Calculated properties

Compound; Space group; Theory; Result
monoclinic Cs2 Nd2 Pa1 Se6; C2/m, monoclinic; r²SCAN+rVV10; "electron effective mass mn* (density of states) 1.1 mₑ; effective density of states for electrons at room temperature 2.7e+19 cm^-3; energy separation to the next conduction band of the same spin 0.03 eV; absolute energy difference between the majority- and minority-spin conduction band edges 0.08 eV; density of states effective mass of holes 11 mₑ; VB effective density of states at room temperature 9.8e+20 cm^-3"
BiCrSnO6; P42nm; r²SCAN+U; "electron effective mass mn* (density of states) 0.31 mₑ; effective density of states for electrons at room temperature 4.4e+18 cm^-3; energy separation to the next conduction band of the same spin 0.46 eV; hole effective mass mp* 12 mₑ; density of states effective mass of holes 11 mₑ; VB effective density of states at room temperature 9.5e+20 cm^-3"
rhombohedral Ba3 Np1 S6; R3̄c, rhombohedral; r²SCAN+rVV10; "electron effective mass mn* (density of states) 9.3 mₑ; effective density of states for electrons at room temperature 7.1e+20 cm^-3; energy separation to the next conduction band of the same spin 0.00 eV; hole effective mass mp* 1.2 mₑ; density of states effective mass of holes 2.5 mₑ; VB effective density of states at room temperature 9.9e+19 cm^-3"
KPbPaS4; Imma; r²SCAN+rVV10; "electron effective mass mn* (density of states) 8.1 mₑ; effective density of states for electrons at room temperature 5.8e+20 cm^-3; ΔE to next CB 0.04 eV; hole effective mass mp* 1.2 mₑ; density of states effective mass of holes 3.2 mₑ; VB effective density of states at room temperature 1.4e+20 cm^-3"
orthorhombic Ag2 Ba1 O4 Si1; I222, orthorhombic; DFT-r2SCAN; "electron effective mass mn* (density of states) 0.38 mₑ; effective density of states for electrons at room temperature 5.8e+18 cm^-3; ΔE to next CB 2.59 eV; hole effective mass mp* 1.1 mₑ; density of states effective mass of holes 1.1 mₑ; VB effective density of states at room temperature 2.9e+19 cm^-3"
ZrV2F8; C2/m; r²SCAN+U; "electron effective mass mn* (density of states) 7.6 mₑ; effective density of states for electrons at room temperature 5.2e+20 cm^-3; energy separation to the next conduction band of the same spin 0.33 eV; hole effective mass mp* 7.2 mₑ; density of states effective mass of holes 15 mₑ; VB effective density of states at room temperature 1.4e+21 cm^-3"
monoclinic Ca1 Ge2 O6 Zn1; C2/c, monoclinic; DFT-r2SCAN; "electron effective mass mn* (density of states) 0.39 mₑ; effective density of states for electrons at room temperature 6.1e+18 cm^-3; ΔE to next CB 2.19 eV; hole effective mass mp* 5.3 mₑ; density of states effective mass of holes 14 mₑ; VB effective density of states at room temperature 1.3e+21 cm^-3"
monoclinic F7 H1 K2 Ti1; P2₁/m, monoclinic; DFT-r2SCAN; "electron effective mass mn* (density of states) 48 mₑ; effective density of states for electrons at room temperature 8.4e+21 cm^-3; ΔE to next CB 0.00 eV; hole effective mass mp* 22 mₑ; density of states effective mass of holes 29 mₑ; VB effective density of states at room temperature 3.9e+21 cm^-3"
alpha-Li₃VF₆; -; r²SCAN+U; "electron effective mass mn* (density of states) 12 mₑ; effective density of states for electrons at room temperature 1.1e+21 cm^-3; energy separation to the next conduction band of the same spin 0.00 eV; absolute energy difference between the majority- and minority-spin conduction band edges 1.24 eV; density of states effective mass of holes 21 mₑ; VB effective density of states at room temperature 2.5e+21 cm^-3"
Na3Bi; P-3c1; r²SCAN+rVV10; "electron effective mass mn* (density of states) 0.047 mₑ; effective density of states for electrons at room temperature 2.5e+17 cm^-3; ΔE to next CB 1.20 eV; hole effective mass mp* 1.2 mₑ; density of states effective mass of holes 2.6 mₑ; VB effective density of states at room temperature 1e+20 cm^-3"
monoclinic Na1 O2 S1; P2/c, monoclinic; DFT-r2SCAN; "electron effective mass mn* (density of states) 5.8 mₑ; effective density of states for electrons at room temperature 3.5e+20 cm^-3; ΔE to next CB 0.00 eV; hole effective mass mp* 3.3 mₑ; density of states effective mass of holes 3.6 mₑ; VB effective density of states at room temperature 1.7e+20 cm^-3"
orthorhombic ordered BaTe₀.₂Se₀.₈; Immm, orthorhombic; r²SCAN+rVV10; "electron effective mass mn* (density of states) 0.98 mₑ; effective density of states for electrons at room temperature 2.4e+19 cm^-3; ΔE to next CB 0.06 eV; hole effective mass mp* 0.83 mₑ; density of states effective mass of holes 1.4 mₑ; VB effective density of states at room temperature 4.3e+19 cm^-3"